NaCl-type yttrium monoantimonide / DFT (LDA) / Poisson's ratio from the Hill-averaged bulk and shear moduli 0.252 / polycrystalline P-wave velocity 4.431 km s⁻¹ / S-wave velocity of the polycrystalline material 2.552 km s⁻¹ / Debye temperature derived from elastic moduli 278.6 K
cubic Ba4Se3Te (Pm-3m) / LAK / Poisson's ratio from the Hill-averaged bulk and shear moduli 0.254 / polycrystalline P-wave velocity 3.707 km s⁻¹ / S-wave velocity of the polycrystalline material 2.129 km s⁻¹ / Debye temperature derived from elastic moduli 206.0 K